DFT results

amorphous phase of InGaZnO4 (270 K/ps quench), O atom (bonded to 2 Ga and 1 Zn; 3.32 Å from the defect) at an O vacancy holding two H (charge +2; as one H on metal and a hydroxyl; the missing O was bonded to 2 In and 2 Ga; nearest metals Ga at 1.8 Å, In at 2.0 Å, Ga at 2.4 Å, In at 2.6 Å and In at 3.7 Å) by DFT-r2SCAN (remark: not checked against measurements; a learned potential made the glass; without the cell's charged background, about 0.2 eV higher per unit of positive charge; with the core hole its sign may differ) => initial-state O 1s core-level shift (CLS) from the mean O binding energy in the defect-free film -0.17 eV, defect-induced initial-state shift in the O 1s binding energy of the same atom 0.14 eV